B4 Ba1 H1 N5 in P21/c was studied in DFT-r2SCAN, where its elongation of the Wulff polyhedron equals 2.48, its flatness of the equilibrium crystal habit equals 1.46, its fractional area of the dominant set of symmetry-equivalent faces on the Wulff polyhedron equals 31 %, its average surface energy γ_avg of the Wulff particle equals 0.57 J m-2, its energy of formation of a 5 nm nanocrystal equals -1.128 eV atom⁻¹ and its Wadell sphericity of the Wulff polyhedron equals 0.74.